Calculated properties

acetylacetone (enol) adsorbed on W(110), with half a layer of O in threefold hollows (2×1), molecularly adsorbed at 0.88 per nm² by vdW-DF2 => shortest interfacial O-W bond, adsorbate O to substrate W 2.15 angstrom